DFT results

Compound, Symmetry, Case, Method, Remark, Result
MgCd2Te3, Cm, "neutral Te vacancy (site 5 of 6), 36-atom cell", PBEsol+D3(BJ), -, calculated widest gap near the Fermi level 1.206 eV; calculated gap between filled and empty levels 1.206 eV
ScInMnSe3, Cmcm, "Pb_{In}, sublattice concentration 1/6", DFT (PBEsol), not the ground state, substitution energy 0.1 eV
rhombohedral La2CoMnO6, -, "(11-20) face, 10.9-Å-thick slab", DFT (PBEsol), -, surface energy 1.1 J/m2
PtAl4Si, R-3m, "(10-10) face, 6.1-Å-thick slab", r2SCAN meta-GGA, -, surface energy 1.3 J/m2
Cd3ZnSe3Te, Cm, "(010) face, 4.3-Å-thick slab", r2SCAN+rVV10, -, electron affinity 3.4 eV
MgIn2SnO6, R3, -, r2SCAN meta-GGA, -, volume 12 Å³/atom
TiO, P-62m, -, r2SCAN meta-GGA, "doubtful: the average over energy may be far from the value at the Fermi level itself, and can even change the other way", density of states within about 0.4 eV of the Fermi level 0.191 states/eV per atom
Ti2Nb2GaC3, P63/mmc, "Mn_{Ti}, x_Mn = 25%", HISS, -, density of states within about 0.4 eV of the Fermi level 0.250 states/eV per atom; spin polarisation near the Fermi level -6.41 %; net spin moment of the cell 4.285 μB; largest spin moment on one atom 3.982 μB
ScTi3, Pmmn, -, DFT (PBEsol), -, volume 18 Å³/atom
ThNiAl, P-62m, "(10-10) face, 12.0-Å-thick slab", DFT (PBEsol), -, density of states within about 0.2 eV of the Fermi level 0.703 states/eV per atom
PtTeSe4, C2/m, "Sb substituting for Se (2-fold site), 1 in 24", PET-OMat-S (machine-learned potential), doubtful: it includes the strain energy of another functional's geometry, substitution energy -0.1 eV
Mg3CuO4, Pm-3m, -, PBEsol+DMFT, -, largest lasting moment of a d shell in the paramagnet 0.912 μB; largest instantaneous moment of a d shell 0.957 μB